DFT results

At the rev-vdW-DF2//r2SCAN+rVV10 level, the reaction OH* + BuPO3H2 → O2P(OH)Bu* + H2O (BuPO3H2 = butylphosphonic acid) on amorphous Al2O3 with 7.2×10¹⁴ OH/cm² (1.11 nm² supercell) (remark: not checked against measurements; one patch of a glass that a learned potential made; other bonds change too; the path is probably at a poor site; the slab has a lower form) shows a reaction energy before product desorption, relative to the separated reactants of -1.37 eV, an E(separated products) − E(separated reactants) of -0.40 eV and a ΔE_des (gaseous product) of 0.97 eV.